When interstitial N at the coincidence interface of NiAl(110) with two sheets of graphene (most stable site, one solute atom per 1.04 nm², matched at 9:20 surface cells, rotated by 30°, graphene strained by 0.8% and -1.2%) is calculated with r2SCAN+rVV10 (remark: an idealized interface, with no sites tried inside the graphene), the minimum N-Ni distance from the solute is 1.84 angstrom, the minimum N-Al distance from the solute is 1.97 angstrom, the Bader charge on the N solute atom is -1.97 e, the atomic magnetic moment of the N solute, Hirshfeld partitioning is 0.00 Bohr magnetons and the Voronoi polyhedral volume of the N solute atom is 11.1 Å3.